First-principles data

PBEsol on HSE06 geometries run on wurtzite AlN in P63mc, Be on Al's site next to Be on Al's site, charge -1, spin 1/2, about Cs symmetry finished: combined contribution of all aluminum atoms to the net spin magnetisation = 0.03 electrons, combined contribution of all beryllium atoms to the net spin magnetisation = 0.01 electrons, combined contribution of all nitrogen atoms to the net spin magnetisation = 0.96 electrons
PBEsol on HSE06 geometries run on α-aluminum oxide in R-3c, No. 167, H_i-Zr_Al, +1 charge state, S = 1/2, symmetry close to C1 (remark: this charge is never the stable one) finished: combined contribution of all aluminum atoms to the net spin magnetisation = 0.02 electrons, combined contribution of all hydrogen atoms to the net spin magnetisation = 0.49 electrons, combined contribution of all oxygen atoms to the net spin magnetisation = 0.37 electrons, combined contribution of all zirconium atoms to the net spin magnetisation = 0.12 electrons